When gaseous BCl3(NH3) (name: amminetrichloroboron) is calculated with r2SCAN-D4//ωB97X-D3(BJ) (remark: not checked against measurements; the ion is at best metastable; a dipole-bound anion wouldn't show in this basis), the AEA (anion consists of loosely bound fragments) is -0.03 eV.
When single-layer MoSe₂ stacked on polar single-layer CuBiP₂Se₆ (2×2-on-1×1 heterostructure, misfit strain in the polar layer, its Cu side in contact, its dipole directed toward MoSe₂) is calculated with r2SCAN+rVV10 (remark: not checked against measurements), the EV − E_vac for MoSe₂ (E_vac taken beneath the polar layer) is -5.847 eV, the conduction band offset of MoSe₂ relative to the polar layer is 0.041 eV and the conduction band minimum of MoSe₂ relative to the vacuum level below the polar layer is -4.265 eV.
We ran hybrid DFT (HSE06) on C on Si's site next to interstitial F in diamond cubic Si in Fd-3m (charge 0, spin 1/2, about Cs symmetry, nucleus: Si with 4 Si at 2.33 to 2.39 Å, 2.39 Å from the atom with the most spin, mean of 2 alike) (remark: this charge is never the stable one; probably depends on the cell's size; the isotropic part lacks core polarization) and found that its isotropic ²⁹Si hyperfine parameter A_iso is -53.5 MHz and its ²⁹Si anisotropic hyperfine parameter b (with A∥ = a + 2b) is -2.55 MHz.
We ran DFT (r2SCAN) on substitutional Cu on the Ni sublattice at the Σ7 (321)/[-111] STGB in CsCl-type NiAl (Ni substitutional site, 2.1 Å off the boundary plane, 1 solute/0.92 nm²) (remark: not checked against measurements) and found that its segregation energy from substitutional solution in the NiAl bulk (negative when the solute is bound) is -0.15 eV.
When XeF2 adsorbed on bare TiN(100) (coverage 0.86 per nm², reacted: split into Xe (on Ti) and 2 × F (on Ti), 2 Xe-F bonds opened) is calculated with r2SCAN+rVV10, the shortest adsorbate–surface Xe–Ti distance is 3.26 Å and the shortest adsorbate–surface F–Ti distance is 1.81 Å.
We ran DFT (r2SCAN) on the (Hᵢ + As_Ga) complex in zinc-blende GaAs (charge state -1) and found that its q_Bader(Ga) averaged over 3 atoms 5.2 Å from the defect center is 0.66 e.
We ran DFT (r2SCAN) on polar o-HfO₂ with 3.12% of the cations replaced by Mg and 1.56% of the O sites left vacant as compensation ((001) film, -3% biaxial strain, Hf₃₁MgO₆₃ SQS cell, single domain, axis 1 = long axis, axis 3 ∥ P (fluorite reference)) (remark: not checked against measurements) and found that its e33 piezoelectric coefficient is -0.13 C/m2, its e31 piezoelectric coefficient is -0.56 C/m2, its e32 piezoelectric coefficient is -1.51 C/m2, its e15 piezoelectric coefficient is 0.02 C/m2 and its e24 piezoelectric coefficient is 0.83 C/m2.
When the protolytic equilibrium [In(C₂H₆O₇P₂)(OH)(H₂O)₃] ⇌ [In(C₂H₅O₇P₂)(OH)(H₂O)₃]⁻ + H⁺ in aqueous medium (ligand, in any protonation state: 1-hydroxyethane-1,1-diphosphonate) is calculated with ωB97M-V/C-PCM//B3LYP-D4 with no outer waters and a literature proton hydration energy (remark: the same calculation in ωB97M-V/SMD missed its lab check), the pKa (25 °C) is -0.4.
When CH₂CHOH on Cu(111) is calculated with detailed balance with unit sticking on optB88-vdW//rev-vdW-DF2 (remark: the same calculation in rev-vdW-DF2 missed its lab check on binding energies), the log10 k_des(200 °C) in s⁻¹ is 11.1, the log10 k_des(300 °C) in s⁻¹ is 11.9 and the log10 k_des(400 °C) in s⁻¹ is 12.4.
When the gas-phase dissociative electron attachment e⁻ + nPrCOOH → CH2C(O)OH + C2H5⁻ (parent molecule: butyric acid) is calculated with PBE0-D3(BJ)//ωB97X-D3(BJ) (remark: not checked against measurements), the thermochemical onset at 0 K is 3.87 eV.
When a surface Si atom (bonded to 3 Ge, and to Hf of the adsorbate; 0.2 Å above the adsorbate-free surface's top heavy atom) beside the adsorbed product of the step Si-H* + Hf(NEtMe)4 → Si-Hf(NEtMe)3* + HNEtMe on Si₀.₅Ge₀.₅(100)-(2×1) with the dangling bond of every dimer atom saturated by one H (surface coverage 0.82 nm⁻²) is calculated with r2SCAN on r2SCAN+rVV10 geometries (remark: one random arrangement of the alloy; the product may have lower forms), the Bader atomic charge q(Si) in the electronic ground state is -0.04 e and the final-state partial charge on Si from Bader analysis, including the charge of the core hole is -0.76 e.
When the (V_O + Al_Zr) complex in monoclinic ordered Hf₀.₅Zr₀.₅O₂ in Pc (polar orthorhombic phase, Hf and Zr in alternate (001) planes, charge +2, spin 1/2, on the O site with 2 Hf and 2 Zr at a mean 2.19 Å, about C1 symmetry, nucleus: Hf with 7 O at 2.02 to 2.34 Å, 2.34 Å from the atom with the most spin) is calculated with hybrid DFT (HSE06), the local spin population from Voronoi analysis is -0.006 electrons and the d-orbital spin population in the atom's PAW sphere is -0.005 electrons.
We ran RPBE on rescaled r2SCAN geometries on a free-standing 2.35 nm thick (10-10) film of Ru in P63/mmc (20 atomic layers, both faces Ru-terminated and cut 0.78 Å above the next layer) (remark: this method missed its lab check on elements' work functions) and found that its work function Φ is 4.59 eV.
We ran PBE0-D3(BJ)//ωB97X-D3(BJ) on the gas-phase abstraction RhH(CO)4 + CH3 → Rh(CO)4 + CH4 (remark: the same calculation in ωB97M-V missed its lab check on transition metals' reaction enthalpies) and found that its ΔrH(298 K) is -155.5 kJ/mol.
When a free-standing (112) film of 8 cation layers cut from tetragonal (P42/nmc) ZrO2 (indexed on a 3.6 × 3.6 × 5.2 Å cell, with 1 HCl taken up on each face per 37 Å² cell) is calculated with one-shot HSE06 on r2SCAN+rVV10 orbitals and geometries (remark: this method missed its lab check; it may have no barrier to the lower form; sensitive to the arrangement of H; only metastable; the k-mesh can miss a band edge), the ionization energy from the bulk VBM at the surface with the higher vacuum level is 9.59 eV and the ionisation energy I from bulk Ev at the face with lower E_vac is 9.34 eV.
We ran DFT (r2SCAN) on B-doped 3C-SiC (F-43m) with 6.25% of the Si sites substituted (3.0×10²¹ cm⁻³) (periodically repeated neutral dopants, lattice constants fixed at the undoped r2SCAN values, no SOC) (remark: the same calculation in HSE06 missed its lab check) and found that its computed band gap change of the undoped host at the same hole concentration in a jellium background is 0.077 eV, its optical mass m_opt with the acceptors replaced by host atoms and jellium at the same hole count is 0.740 m₀ and its unscreened ħω_p (undoped host, same hole concentration in jellium) is 2.37 eV.